{"formula": "LiZrPdAl", "sg": "F-43m", "case": "Y substituting for Zr, 1 in 8", "xc": "WC", "remark": "doubtful: it includes the strain energy of another functional's geometry", "ΔE_sub [eV]": 0.4}
{"formula": "AuCu3-type YbSn₃(1 1 1) surface", "case": "8.0 Å thick film", "xc": "SevenNet-l3i5 (machine-learned potential)", "surface energy [J m-2]": 0.4}
{"formula": "Ta₂NbWS₈", "sg": "Pmm2", "case": "W_Ta× (site 2 of 2), 24 atoms per supercell", "xc": "HSE06+D3(BJ)", "electronic density of states near the Fermi level (within about 0.4 eV) [states/eV per atom]": 0.358}
{"formula": "B₅P₃AsSb", "sg": "R3m", "case": "Ge_P (site 3 of 3), site fraction 1/12", "xc": "r2SCAN+D3(BJ)-ATM+SOC", "ΔE_sub [eV]": 1.6}
{"formula": "Sc₂Rh₃Sn₂", "sg": "R3m", "case": "Bi_Sn (11-fold site), site fraction 1/8", "xc": "WC", "electronic density of states near the Fermi level (within about 0.4 eV) [states/eV per atom]": 0.372}
{"formula": "ordered Ta₁.₅Nb₀.₅O₅", "sg": "P1", "case": "V_O× (site 8 of 10), 28-atom supercell, referenced to the pure elements", "xc": "optB86b-vdW", "remark": "doubtful: it includes the strain energy of another functional's geometry", "formation energy E_f [eV]": 6.4}
{"formula": "TaMoN", "sg": "P4/nmm", "case": "Fe_Mo, site fraction 1/8", "xc": "DFT-PBEsol", "electronic density of states near the Fermi level (within about 0.4 eV) [states/eV per atom]": 0.375, "spin polarisation in the vicinity of the Fermi level [%]": 7.38, "cell spin magnetic moment [μB]": 0.481, "largest single-site spin moment (m_max) [μB]": 0.532}
{"formula": "1T-platinum diselenide", "case": "Na_Pt, site fraction 1/18", "xc": "TASK", "electronic density of states near the Fermi level (within about 0.4 eV) [states/eV per atom]": 0.187}
{"formula": "CdIn2S2Se2", "sg": "C2", "case": "neutral In vacancy (site 1 of 2), 35-atom cell", "xc": "SCAN+rVV10", "cell spin magnetic moment [μB]": 1, "largest single-site spin moment (m_max) [μB]": 0.180}
{"formula": "ZrTaIr₂Si₂", "sg": "P2₁/m", "case": "Ge_Si (9-fold site), site fraction 1/8", "xc": "r2SCAN+D3(BJ)-ATM+SOC", "remark": "doubtful: it includes the strain energy of another functional's geometry", "ΔE_sub [eV]": 0.9}
{"formula": "TaNb₆Pd", "sg": "I4/mmm", "xc": "DFT-PBEsol", "electronic density of states near the Fermi level (within about 0.4 eV) [states/eV per atom]": 0.896}
{"formula": "Ga2S2Se", "sg": "I41md", "xc": "r2SCAN-L", "theoretical band gap E_g [eV]": 2.7}
{"formula": "Pb3Mn3P2TeO14", "sg": "P321", "case": "neutral Pb vacancy, 46-atom cell, from the pure elements", "xc": "DFT-HSE06", "remark": "not the ground state", "formation energy E_f [eV]": 3.2}
{"formula": "Mg₂Ni₃In₃", "sg": "P6₃/mcm", "case": "Ni_Mg×, 32 atoms per supercell", "xc": "DFT-r2SCAN", "average outward displacement of the defect's nearest neighbors [angstrom]": -0.177, "maximum atomic displacement in the host lattice [angstrom]": 0.280}
{"formula": "ordered Sb₂S₁.₅Se₁.₅", "sg": "Pmc2₁", "xc": "r2SCAN+D3(BJ)", "harmonic average of the effective mass of holes over crystal directions [m_e]": 0.833}
{"formula": "KNaRu2O6", "sg": "C2/c", "case": "Ba substituting for K, 1 in 4", "xc": "optPBE-vdW", "remark": "not the ground state; doubtful", "theoretical largest E_g near the Fermi energy [eV]": 0.400}
{"formula": "Mn2RuSn", "sg": "F-43m", "case": "(110) surface, 8.6 Å film", "xc": "PBEsol+DMFT", "theoretical band gap E_g [eV]": 0.0}
{"formula": "ordered pyrite sodium superoxide(0 0 1) surface", "case": "10.9 Å thick film", "xc": "DFT-r2SCAN", "remark": "doubtful: the cells may be in different spin or electronic states, so their differences needn't come from the stated change", "surface energy [J m-2]": -0.2}
{"formula": "TaW₅Mo", "sg": "Fmm2", "xc": "DFT-PBEsol", "electronic density of states near the Fermi level (within about 0.2 eV) [states/eV per atom]": 0.413, "G_Hill [GPa]": 133.4, "modulus of elasticity (Hill average) [GPa]": 348.6, "ν (Hill average)": 0.306, "isotropic aggregate V_P [km s⁻¹]": 5.167, "speed of sound (shear waves, polycrystal) [km s⁻¹]": 2.731}
{"formula": "Co₂AlSi₂", "sg": "P3̄m1", "case": "Sb_Co, site fraction 1/12", "xc": "DFT-PBEsol", "ΔE_sub [eV]": 5.1}
{"formula": "CaCuP₂", "case": "(100)-oriented film, thickness t ≈ 10 Å (ordered-cell indices), Y substitution at the outermost Ca sites", "xc": "HSEsol", "total magnetic moment per atom [μ_B/atom]": 0.0}
{"formula": "HfFe₄Ge₆", "sg": "I4̄2m", "case": "Ti_Hf, site fraction 1/4", "xc": "DFT-r2SCAN", "unit-cell edge length a [angstrom]": 6.059, "unit-cell parameter c [angstrom]": 8.661, "average distance from the impurity site to the 16 nearest atoms [angstrom]": 3.023, "per-atom volume change ΔV/V_0 [%]": -0.331}
{"formula": "Y₂CoAl(1 1 0) surface", "sg": "P4/mmm", "case": "4.8 Å thick film", "xc": "PET-OMat-S (machine-learned potential)", "surface energy [J m-2]": 1.0}
{"formula": "CoZnSn(1 0 0) surface", "sg": "Ama2", "case": "10.3 Å thick film", "xc": "DFT-PBEsol", "electronic density of states near the Fermi level (within about 0.2 eV) [states/eV per atom]": 0.690}
{"formula": "TaMo₂S₆", "case": "V_Mo× (site 1 of 2) in a sheet, 27-atom supercell, referenced to the pure elements", "xc": "MS-PBEl", "remark": "doubtful: it includes the strain energy of another functional's geometry", "formation energy E_f [eV]": 6.7}
{"formula": "MgTbNi", "sg": "Cmcm", "xc": "vdW-DF2", "electronic density of states near the Fermi level (within about 0.2 eV) [states/eV per atom]": 1.284, "spin polarisation in the vicinity of the Fermi level [%]": -45.44, "largest single-site spin moment (m_max) [μB]": 5.705}
{"formula": "Ga3Al3P4As2", "sg": "Pm", "case": "Sb substituting for As (next to 1 Al and 3 Ga), 1 in 4", "xc": "HISS", "theoretical largest E_g near the Fermi energy [eV]": 2.030, "theoretical HOMO-LUMO energy gap ΔE_HL [eV]": 2.030}
{"formula": "Cs₂SiF₂Br₂Cl₂", "sg": "Fmmm", "xc": "PET-MAD-S 1.6 (machine-learned potential)", "formation energy from the elements [eV per atom]": -2.2}
{"formula": "Zr₂Sc₁₆As₆P₉S₃", "sg": "P1", "case": "dopants close together", "xc": "r2SCAN+SOC", "remark": "doubtful: it includes the strain energy of another functional's geometry", "pair interaction energy E_int (negative values indicate attraction) [eV]": -0.232}
{"formula": "B₃N₂As", "sg": "P3m1", "case": "V_B× (site 3 of 6), 48 atoms per supercell", "xc": "GFN1-xTB (tight binding)", "electronic density of states near the Fermi level (within about 0.4 eV) [states/eV per atom]": 0.040}
{"formula": "BaTeSe₂", "sg": "P4mm", "case": "K_Ba, site fraction 1/8", "xc": "r2SCAN+SOC", "remark": "doubtful: it includes the strain energy of another functional's geometry", "ΔE_sub [eV]": 2.3}
{"formula": "CdSnS2", "sg": "P63mc", "case": "(11-20) surface, 10.2 Å film", "xc": "DFT-r2SCAN", "theoretical band gap E_g [eV]": 1.8}